With transition-state theory on rev-vdW-DF2//r2SCAN+rVV10, we obtain for (dimethylamino)dimethyl(octyl)silane adsorbed on amorphous HfO2 surface with an OH density of 6.7 nm⁻² (2.39 nm² supercell, gas pressure 10 Pa) (remark: not checked against measurements; includes a rearrangement of the surface; one patch of a glass that a learned potential made) a log10 θeq of the intact molecule at 250 °C, neglecting reactions of -1.8.